Computed values

cesium lithium plutonium oxide (Cs4LiPu3O12) (space group #87) | r2SCAN+U | magnetic polarization J 0.17 T